Computed values

Calculations on Be3Al/a-SiO2 with r2SCAN (remark: a learned potential made the glass) yield an effective work function of 3.83 eV, a work function of the parted electrode of 4.20 eV and a unrelaxed work of separation of 1.20 J/m².